compound  symmetry  system  method  remark  result
Mg2HgZnS4  I-42m  (100) surface, 8.5 Å film  DFT-HSE06  -  calculated smallest direct gap 2.705 eV
YScN2 (yttrium scandium nitride)  I41/amd, tetragonal  (1 1 0) facet, d_slab = 9.9 Å  r²SCAN+D3(BJ)-ATM  -  ionization potential 3.21 eV
TiSn3S4Te4  C2, monoclinic  -  DFT-r2SCAN  -  density of states within about 0.4 eV of the Fermi level 0.353 states/eV per atom
NbS3-I  -  Zr_Nb (site 1 of 2), 1 out of 8  r²SCAN+D3(BJ)  -  lattice constant a 4.978 Å; lattice constant b 6.782 Å; lattice constant c 9.072 Å; mean distance from the doped site to its 8 nearest neighbours 2.606 Å; change in volume per atom -0.177 %
LiTlSSe  C2  -  r²SCAN+rVV10  -  calculated widest gap near the Fermi level 1.345 eV; calculated gap between filled and empty levels 1.345 eV
TiNbAu intermetallic  P4/nmm, tetragonal  Au_Ti^0, 24-atom cell, μi = μi(pure element)  r²SCAN+SOC  doubtful: it includes the strain energy of another functional's geometry  defect formation energy 0.93 eV
ZrTi3Ge3Si5  P2  In substituting for Ge (next to 2 Ge, 3 Si, 3 Ti and 2 Zr), 1 in 9  DFT-r2SCAN  -  density of states within about 0.4 eV of the Fermi level 0.378 states/eV per atom
Sc3Te2S2  P-1, triclinic  Se_S, 1 out of 10  DFT-HSE06  doubtful: it includes the strain energy of another functional's geometry  substitution energy 0.37 eV
NbRhCuIn  F-43m  (110) surface, 8.9 Å film  PET-OMat-S (machine-learned potential)  -  surface energy 1.50 J/m²
Ca2NiC2  P-3m1  (010) surface, 4.4 Å film  DFT-HSE06  -  density of states within about 0.2 eV of the Fermi level 0.446 states/eV per atom
TiNb2Mo3  P4/mmm  Ta substituting for Nb, 1 in 8  r²SCAN+rVV10  -  density of states within about 0.4 eV of the Fermi level 1.018 states/eV per atom
Ni2AuInSb (nickel gold indium antimonide)  P3m1, trigonal  (11-20) facet, d_slab = 6.3 Å  DFT-HSE06  -  calculated band gap 0.00 eV
Ti2V11 intermetallic  R-3m, rhombohedral  v_V^0 (6-fold site), 52 atoms per supercell  r²SCAN+rVV10  -  density of states within about 0.4 eV of the Fermi level 1.255 states/eV per atom
GaAs (gallium arsenide)  -  Ru_Ga, 1 out of 16  DFT-r2SCAN  -  net spin moment of the cell 1 μB; largest spin moment on one atom 0.554 μB
MgHgSeTe  Pmm2  neutral Mg vacancy, 32-atom cell  DFT-HSE06  -  calculated widest gap near the Fermi level 1.157 eV; calculated gap between filled and empty levels 0.000 eV
famatinite (Cu3SbS4)  -  Sn_S, with 6.25% tin  DFT-PBEsol  -  lattice constant a 5.355 Å; lattice constant c 10.73 Å; mean distance from the doped site to its 4 nearest neighbours 2.683 Å; change in volume per atom 1.206 %